Calculated properties

According to PET-OMat-S+D3(BJ) (machine-learned potential), orthorhombic NbCrO4 (space group Cmcm) (remark: not the ground state; without LO-TO splitting) has a maximum zone-center phonon frequency (no LO-TO splitting) of 892 1/cm.
According to PET-OMAD-S (machine-learned potential), orthorhombic Hf2BiKO6 (space group Amm2) (ε_biax = +4.5% in the (001) plane) has a ΔE vs. the undeformed cell of 47.61 meV/atom and a mean in-plane normal stress in the tension-positive convention of 11.57 GPa.
At the PBE+D3(BJ) level, tetragonal GeO2 (space group I41/amd) shows a calculated minimum vertical band gap of 2.589 eV. Measurements on GeO2 (rutile, P42/mnm) find a band gap of 4.68 eV.
At the DFT (PBE) level, trigonal NbZr2Sr3O9 (space group P-3m1) (uniaxially strained by +1.5% along [11-20]) (remark: doubtful: the cell may not be fully relaxed) shows a mean nearest-neighbour distance of 2.213 Å, a distance from strontium to the closest atom in its first coordination shell of 2.875 Å and a longest Sr–neighbour distance in the first coordination sphere of 2.976 Å.
At the AM05 level, monoclinic Cs2PNO6 (space group Pm) shows a formation energy from the elements of -1.60 eV per atom.
At the DFT (PBEsol) level, orthorhombic ZrSnGe2O8 (space group Pmm2) shows a calculated band gap of 0.92 eV.
At the DFT (PBEsol) level, monoclinic MgSe2O5 (space group C2/c) (uniaxially strained by -1.2% along [001]) shows a length of lattice vector a of 7.932 Å, a unit-cell edge length b of 10.67 Å, a unit-cell parameter c of 5.507 Å, a density ρ of 4.144 g cm⁻³, a mean nearest-neighbour distance of 1.758 Å and a distance from magnesium to the closest atom in its first coordination shell of 2.075 Å.
According to DFT (PBE), NaVS2 (space group C2/m) (+1.5% biaxial strain in the (001) plane) has an average DOS within approximately ±0.4 eV of the Fermi level of 0.685 states/eV per atom and a maximum site-projected spin moment of 1.754 Bohr magnetons.